With LAK, we obtain for scheelite-type hafnium germanate (at 10 GPa) a mean electron mass of 0.81 electron masses. With PBEsol, we obtain for ordered Ga0.75Al0.25N in Amm2, No. 38 a mean electron mass of 0.20 electron masses. With PBE, we obtain for ScIn2AlO6 in R3, No. 146 a mean electron mass of 0.34 electron masses. Calculations on Li2SbNbO6 in R-3 (-2% uniaxial strain along [11-20]) with PBE (remark: doubtful) yield a mean electron mass of 0.70 electron masses. Calculations on magnesium chromite in Cmc21, No. 36 with vdW-DF-C09 yield a mean electron mass of 2.11 electron masses. With PBEsol, we obtain for MgCd2HgS4 in P1, No. 1 (P1 order with 67% unlike pairs) a mean electron mass of 0.14 electron masses. Calculations on ordered Sn0.1Si0.4Ge0.5 in I-4, No. 82 (+1.6% uniaxial strain along [001]) with LDA yield a mean electron mass of 0.26 electron masses. Calculations on ordered Ga0.6Al0.4N in R3m, No. 160 (-0.75% biaxial strain in the (0001) plane) with r2SCAN+rVV10 yield a mean electron mass of 0.23 electron masses. Calculations on Ba2ZrTiO6 in P4/mmm, No. 123 (+1% uniaxial strain along [001]) with PBEsol (remark: doubtful) yield a mean electron mass of 0.66 electron masses. With PBE+D3(BJ), we obtain for TiPtS4 in P2/m, No. 10 (remark: doubtful: the gap is so narrow that the bands may be inverted) a mean electron mass of 0.42 electron masses. With LDA, we obtain for alpha-sodium disulfide (+2% biaxial strain in the (0001) plane) a mean electron mass of 0.36 electron masses. Calculations on La3Ti2N3O4 in I-4m2, No. 119 (at 12 GPa) with LDA yield a mean electron mass of 0.36 electron masses. With PBE, we obtain for InAl2GaPAs3 in Pm, No. 6 (+1.5% biaxial strain in the (001) plane, other dimensions held) a mean electron mass of 0.06 electron masses. With PBEsol, we obtain for InGa2As3 in Imm2 (at 2 GPa) (remark: doubtful: the gap is so narrow that the bands may be inverted) a mean electron mass of 0.02 electron masses. With r²SCAN, we obtain for Al2B3N4P in Imm2 (remark: doubtful) a mean electron mass of 0.51 electron masses. Calculations on Sc2Ni2SnTe in R3m, No. 160 with mBJ (remark: doubtful: the gap is so narrow that the bands may be inverted) yield a mean electron mass of 0.78 electron masses. With rev-vdW-DF2, we obtain for sodium hexafluorobismuthate in Fm-3m, No. 225 (on the lattice of NaSbF6) a mean electron mass of 0.93 electron masses. Calculations on ordered Hg0.5Zn0.5S in P3m1, No. 156 with PBE+U yield a mean electron mass of 0.06 electron masses. With PBEsol, we obtain for disilicon dinitride oxide in Cmc21, No. 36 (+2.4% biaxial strain in the (010) plane, other dimensions held) a mean electron mass of 0.45 electron masses. Calculations on ZrGeSi2O8 in Pm with PBE yield a mean electron mass of 0.67 electron masses. With PBEsol, we obtain for ordered Sn0.2Si0.8C in R3m, No. 160 a mean electron mass of 0.33 electron masses. With LDA, we obtain for In3Ga2P3As2 in Imm2 (+1.5% biaxial strain in the (010) plane, other dimensions held) (remark: doubtful: the gap is so narrow that the bands may be inverted) a mean electron mass of 0.03 electron masses. With PBEsol, we obtain for ordered Sc0.5In0.5N in Pmm2, No. 25 (-0.75% biaxial strain in the (001) plane) a mean electron mass of 0.37 electron masses. With LDA, we obtain for Cs2Cd2Sb2SeS5 in Cm, No. 8 a mean electron mass of 0.29 electron masses. With PBE, we obtain for spinel cadmium chromium sulfide (+2.25% biaxial strain in the (001) plane) a mean electron mass of 0.25 electron masses. Calculations on α-Bi2SeO5 (-1.5% biaxial strain in the (100) plane) with rev-vdW-DF2 yield a mean electron mass of 0.81 electron masses. Calculations on ordered Sc0.75In0.25N in R-3m, No. 166 with WC yield a mean electron mass of 0.40 electron masses. Calculations on YSc2In2N5 in R-3m, No. 166 (-2% uniaxial strain along [1-100]) with PBEsol (remark: doubtful) yield a mean electron mass of 0.54 electron masses. Calculations on thallium indium disulfide in R-3m, No. 166 with PBE yield a mean electron mass of 0.25 electron masses. With PBEsol, we obtain for MgZnSi2O6 in R3 a mean electron mass of 0.38 electron masses. With PBEsol, we obtain for LuAl3O6 in R3, No. 146 a mean electron mass of 0.37 electron masses. With GFN1-xTB (tight binding), we obtain for GeSi5N8 in Pm (+0.75% biaxial strain in the (001) plane) a mean electron mass of 0.92 electron masses.